First-principles data

According to DFT-r2SCAN, the coherent twin boundary on (111) in AlSb (F-43m) (a rotation twin, repeated every 36 Å) (remark: not checked against measurements; a shift away from the gap comes only from the repetition) has a calculated band gap narrowing of 0.009 eV, a valence band edge relative to the perfect crystal's of 0.013 eV and a conduction band edge relative to the perfect crystal's of 0.005 eV.